DFT results

LAK on r2SCAN geometries gives a Zn atom (with a share of the trapped electrons; neighbours O at 1.92, 1.98 and 2.34 Å; nearest metal Zn at 2.51 Å; 1.62 Å from the defect) at an O vacancy (charge 0; the missing O was bonded to 2 In and 2 Zn; nearest metals Zn at 1.5 Å, Zn at 1.6 Å, In at 2.3 Å, In at 2.6 Å and Zn at 2.9 Å) in amorphous In-Zn oxide (In:Zn = 1:2) (remark: such values missed their lab check; a learned potential made the glass) a ⁶⁷Zn C_Q of 33.6 MHz and an EFG tensor asymmetry of 0.38.
HSE06 on r2SCAN geometries predicts that a Zn atom (bonded to 4 O; 3.89 Å from the defect) at an O vacancy (charge +2; the missing O was bonded to 2 In and 2 Zn; nearest metals Zn at 2.1 Å, Zn at 2.2 Å, In at 2.3 Å, In at 2.8 Å and In at 3.3 Å) in amorphous InZnO_x (In/Zn = 1/1) (remark: such values missed their lab check; a learned potential made the glass) has a ⁶⁷Zn C_Q of 27.4 MHz.
DFT-r2SCAN gives a Zn atom (bonded to 4 O; 3.97 Å from the defect) at an O vacancy holding one H (charge -1; as H on metal; the missing O was bonded to 1 Ga and 2 Zn; nearest metals Zn at 1.3 Å, Zn at 2.0 Å, Ga at 2.7 Å, Ga at 3.2 Å and Ga at 3.4 Å) in amorphous GaZnO_x (Ga/Zn = 1/2) (remark: such values missed their lab check; a learned potential made the glass; metals trap two of the electrons, and in HSE06 such forms are almost never as stable as charge +1) a ⁶⁷Zn C_Q of 21.8 MHz and an EFG tensor asymmetry of 0.30.
HSE06 on r2SCAN geometries predicts that a Zn atom (bonded to 4 O at 1.89 to 2.08 Å) in amorphous GaZnO_x (Ga/Zn = 1/5) (melt-quench model no. 6, without defects) (remark: such values missed their lab check; a learned potential made the glass) has a ⁶⁷Zn C_Q of -27.6 MHz.
HSE06 on r2SCAN geometries gives a Zn atom (neighbours O at 1.81, 1.90 and 1.92 Å; nearest metal Zn at 2.76 Å; 2.36 Å from the defect) at an O vacancy (charge +2; the missing O was bonded to 1 In and 3 Zn; nearest metals Zn at 2.4 Å, In at 2.4 Å, Zn at 2.5 Å, Zn at 2.7 Å and Zn at 2.9 Å) in amorphous In-Zn oxide (In:Zn = 1:3) (remark: such values missed their lab check; a learned potential made the glass) a ⁶⁷Zn C_Q of 58.6 MHz and an EFG tensor asymmetry of 0.51.
DFT-r2SCAN predicts that a Zn atom (bonded to 4 O; 3.37 Å from the defect) at an O vacancy (charge +2; the missing O was bonded to 4 In; nearest metals In at 2.3 Å, In at 2.4 Å, In at 2.5 Å, In at 2.8 Å and Zn at 3.4 Å) in amorphous InZnO_x (In/Zn = 2/1) (remark: such values missed their lab check; a learned potential made the glass; the sign means little, as η is near 1) has a ⁶⁷Zn C_Q of 23.6 MHz and an EFG tensor asymmetry of 0.91.
DFT-r2SCAN predicts that a Zn atom (bonded to 4 O; 2.37 Å from the defect) at interstitial H (charge +1; as a hydroxyl; nearest metals Zn at 2.2 Å, Zn at 2.4 Å, Zn at 2.4 Å, Zn at 2.7 Å and In at 2.7 Å) in amorphous In-Zn oxide (In:Zn = 1:5) (remark: such values missed their lab check; a learned potential made the glass; includes a lasting rearrangement of the glass) has a ⁶⁷Zn C_Q of 16.0 MHz and an EFG tensor asymmetry of 0.68.
DFT-r2SCAN gives a Zn atom (bonded to 4 O; 3.93 Å from the defect) at an O vacancy (charge 0; the missing O was bonded to 2 In and 2 Zn; nearest metals Zn at 1.4 Å, In at 1.8 Å, Zn at 1.9 Å, In at 2.5 Å and In at 3.5 Å) in amorphous mixed oxide of indium, gallium and zinc in the atomic proportions 2:1:3 (remark: such values missed their lab check; a learned potential made the glass) a ⁶⁷Zn C_Q of -22.9 MHz and an EFG tensor asymmetry of 0.20.
LAK on r2SCAN geometries predicts that a Zn atom (bonded to 4 O and 1 H; to 5 O without the defect; 2.20 Å from the defect) at an O vacancy with one H 2.9 Å away (charge -1; as H on metal; the missing O was bonded to 3 Ga; the metals nearest to the vacant site are Ga at 1.5 Å, Ga at 1.6 Å, Ga at 2.1 Å, Ga at 3.1 Å and Ga at 3.5 Å) in amorphous GaZnO_x (Ga/Zn = 5/1) (remark: such values missed their lab check; a learned potential made the glass; metals trap two of the electrons) has a ⁶⁷Zn C_Q of -27.7 MHz.
DFT-r2SCAN predicts that a Zn atom (neighbours O at 1.99, 2.00 and 2.03 Å; H at 1.73 Å; nearest metal Zn at 2.73 Å; 1.73 Å from the defect) at an O vacancy with one H 2.3 Å away (charge +1; as H on metal; the missing O was bonded to 1 In, 1 Ga and 1 Zn; the metals nearest to the vacant site are In at 2.1 Å, Zn at 2.4 Å, Ga at 3.3 Å, In at 3.5 Å and Zn at 3.7 Å) in low-density amorphous InGaZnO$_{4}$ (5.24 g/cm³) (remark: such values missed their lab check; a learned potential made the glass; includes a lasting rearrangement of the glass) has a ⁶⁷Zn C_Q of 14.1 MHz and an EFG tensor asymmetry of 0.86.
LAK on r2SCAN geometries gives a Zn atom (bonded to 5 O; to 4 O without the defect; 3.00 Å from the defect) at an O vacancy with one H 3.4 Å away (charge -1; as H on metal; the missing O was bonded to 3 In and 1 Zn; the metals nearest to the vacant site are Ga at 1.6 Å, In at 1.7 Å, In at 2.4 Å, Zn at 3.0 Å and In at 3.6 Å) in amorphous mixed oxide of indium, gallium and zinc in the atomic proportions 2:1:1 (remark: such values missed their lab check; a learned potential made the glass; metals trap two of the electrons, and in HSE06 such forms are almost never as stable as charge +1) a ⁶⁷Zn C_Q of -10.2 MHz.
DFT-r2SCAN predicts that a Zn atom (bonded to 5 O; 2.75 Å from the defect) at interstitial H (charge +1; as a hydroxyl; nearest metals Ga at 2.6 Å, Ga at 2.6 Å, In at 2.7 Å, Zn at 2.8 Å and Ga at 2.8 Å) in amorphous In-Ga-Zn oxide (In:Ga:Zn = 2:3:1) (remark: such values missed their lab check; a learned potential made the glass; includes a lasting rearrangement of the glass) has a ⁶⁷Zn C_Q of -15.3 MHz and an EFG tensor asymmetry of 0.49.
DFT-r2SCAN gives a Zn atom (bonded to 4 O; 2.98 Å from the defect) at an O vacancy holding two H (charge +2; as one H on metal and a hydroxyl; the missing O was bonded to 2 Ga and 1 Zn; nearest metals Ga at 1.8 Å, Ga at 1.9 Å, Zn at 3.2 Å, Ga at 3.4 Å and Ga at 3.5 Å) in amorphous Ga-Zn oxide (Ga:Zn = 2:1) (remark: such values missed their lab check; a learned potential made the glass) a ⁶⁷Zn C_Q of 21.6 MHz and an EFG tensor asymmetry of 0.83.
LAK on r2SCAN geometries gives a Zn atom (bonded to 4 O and 1 H; to 5 O without the defect; 1.78 Å from the defect) at an O vacancy holding one H (charge +1; as H on metal; the missing O was bonded to 1 Ga and 3 Zn; nearest metals Zn at 1.7 Å, Zn at 2.0 Å, Ga at 2.1 Å, Zn at 2.9 Å and Ga at 3.4 Å) in amorphous GaZnO_x (Ga/Zn = 1/1) (remark: such values missed their lab check; a learned potential made the glass) a ⁶⁷Zn C_Q of -17.3 MHz.
DFT-r2SCAN predicts that a Zn atom (bonded to 4 O; 1.89 Å from the defect) at an O vacancy (charge +2; the missing O was bonded to 4 Zn; nearest metals Zn at 1.9 Å, Zn at 2.0 Å, Zn at 2.2 Å, Zn at 2.5 Å and Zn at 3.4 Å) in amorphous In-Ga-Zn oxide (In:Ga:Zn = 1:1:4) (remark: such values missed their lab check; a learned potential made the glass; includes a lasting rearrangement of the glass) has a ⁶⁷Zn C_Q of -20.1 MHz and an EFG tensor asymmetry of 0.31.
LAK on r2SCAN geometries predicts that a Zn atom (bonded to 4 O; 3.10 Å from the defect) at an O vacancy holding one H (charge +1; as H on metal; the missing O was bonded to 1 In, 1 Ga and 1 Zn; nearest metals Ga at 2.1 Å, Zn at 2.1 Å, In at 2.7 Å, Ga at 2.7 Å and Zn at 3.1 Å) in amorphous mixed oxide of indium, gallium and zinc in the atomic proportions 1:4:1 (remark: such values missed their lab check; a learned potential made the glass) has a ⁶⁷Zn C_Q of -11.3 MHz.